clean RuAl(110), N atom (bonded to H and 2 C, and to Ru of the surface) of intact adsorbed HNEtMe, surface coverage 1.00 nm⁻² | RPBE ΔSCF on r²SCAN+rVV10 geometries (remark: its lab check passed, but had no case like this) | Fermi-referenced N 1s XPS binding energy calibrated to a single measured peak 400.06 eV
bare TiN(100), surface N atom (bonded to 5 Ti, and to Al of the adsorbate; 0.1 Å above the adsorbate-free surface's top heavy atom) beside intact adsorbed AlMe3, coverage 0.86 per nm² | r²SCAN ΔSCF on r²SCAN+rVV10 geometries (remark: its lab check passed, but had no case like this) | Fermi-referenced N 1s XPS binding energy calibrated to a single measured peak 397.15 eV | ΔEB(N 1s) relative to the substrate line -0.07 eV | initial-state term of ΔEB(N 1s) relative to the substrate line -0.17 eV | N 1s final-state shift vs. the substrate line 0.10 eV
amorphous SiO2 bearing 4.1 OH groups per square nanometer, N atom (in a molecule with no bond to the surface; bonded to 2 H and C; accepting an H bond from O) of intact adsorbed aniline, surface coverage 0.69 nm⁻² | HSE06 ΔSCF on r²SCAN+rVV10 geometries (remark: its lab check passed, but had no case like this; one small patch, and a learned potential made the glass; the surface is metastable, as it has a lower form) | N 1s core-electron binding energy (CEBE) from the adsorbate-free substrate's vacuum level on a scale anchored to one measured line 405.30 eV
AlN(10-10) surface with every topmost Al capped by one NH2 and every topmost N by one H, surface N atom (bonded to 3 Al, and to Al of the adsorbate; 1.7 Å below the adsorbate-free surface's top heavy atom) beside the adsorbed product of the step N-H* + AlMe2(OiPr) → N-AlMe(OiPr)* + CH4, surface coverage 1.08 nm⁻² | r²SCAN ΔSCF on r²SCAN+rVV10 geometries (remark: its lab check passed, but had no case like this; the product may have lower forms) | N 1s core-electron binding energy (CEBE) from the adsorbate-free substrate's vacuum level on a scale anchored to one measured line 400.97 eV | ΔEB(N 1s) relative to the substrate line 0.10 eV | initial-state term of ΔEB(N 1s) relative to the substrate line 0.01 eV | N 1s final-state shift vs. the substrate line 0.09 eV
(111)-oriented CoSi2 with a bare surface ending in the atomic planes Si, Co, Si, N atom (bonded to N, and to Si and Co of the surface) of intact adsorbed N2O, surface coverage 0.91 nm⁻² | PBEsol ΔSCF on r²SCAN+rVV10 geometries (remark: its lab check passed, but had no case like this; at best metastable, as a reacted form is lower) | Fermi-referenced N 1s XPS binding energy calibrated to a single measured peak 398.71 eV
β-Si3N4(0001) with 6.0 NH2 and 6.0 NH per nm², N atom (in NH; bonded to H, and to N and Si of the surface) of reacted NH (turned into H3N2 (with NH2 from the slab, on Si)), coverage 0.67 per nm² | HSE06 ΔSCF on r²SCAN+rVV10 geometries (remark: its lab check passed, but had no case like this; other products may be lower) | N 1s core-electron binding energy (CEBE) from the adsorbate-free substrate's vacuum level on a scale anchored to one measured line 402.73 eV | ΔEB(N 1s) relative to the substrate line 2.30 eV
unpassivated germanium (100) in the p(2×2) tilted-dimer structure, N atom (in C2H6N; bonded to 2 C, and to Ge of the surface) of the adsorbed product of the step Hf(NMe2)4 → Hf(NMe2)3* + NMe2*, surface coverage 0.78 nm⁻² | HSE06 ΔSCF on r²SCAN+rVV10 geometries (remark: its lab check passed, but had no case like this; the product may have lower forms) | N 1s core-electron binding energy (CEBE) from the adsorbate-free substrate's vacuum level on a scale anchored to one measured line 402.54 eV
adsorbate-free Cu (100) facet, N atom (bonded to 2 C, and to Cu of the surface) of intact adsorbed pyridine, surface coverage 0.99 nm⁻² | r²SCAN ΔSCF on r²SCAN+rVV10 geometries (remark: its lab check passed, but had no case like this) | Fermi-referenced N 1s XPS binding energy calibrated to a single measured peak 398.03 eV